Simulation summary

Compound; Symmetry; System; Theory; Remark; Result; experimental value
Fe3CuBi2Sb2Te4; P1, #1; 2 + 2 superlattice; SevenNet-0 (machine-learned potential); "not the ground state; doubtful: it relaxed to a cell whose proportions differ from the given one's by over 8%"; ΔH_f 0.15 eV/atom; -
MgNd2CoCd; P4/mmm, #123; -; PBEsol; -; atomic volume 24.7 Å³ per atom; -
Hf3Ti3Au2; Pmmm, #47; 1 + 1 superlattice; LDA; -; electronic DOS in a window of about ±0.4 eV centered on the Fermi energy 0.962 states/eV per atom; -
Nb2SeS; Pmm2, #25; 3 + 3 superlattice; SOGGA; -; electronic DOS in a window of about ±0.4 eV centered on the Fermi energy 0.611 states/eV per atom; -
rocksalt lead selenide; -; -; HSE06; -; calculated energy band gap 0.81 eV; band gap = 0.27 eV (approximate)
ScTaIr2Sb2; Pmn21, #31; -; r2SCAN+rVV10; doubtful: it includes the strain energy of another functional's geometry; ΔH_f -0.90 eV/atom; -
Mg2C; Fm-3m; -; r2SCAN; -; median optical transition energy 4.864 eV; -
Ga2BiSb; P-4m2, #115; 1 + 1 superlattice; r2SCAN; -; atomic volume 30.4 Å³ per atom; -